Simulation summary

Compound & Case & Theory & Average nearest-neighbor distance [Å] & Film thickness t from the outermost nuclear positions [Å] & Shortest interatomic distance [Å] \\
\hline
rutile GeO2 & (100) face, film thickness 11.0 Å & LDA & 1.853 & 10.74 & 1.817 \\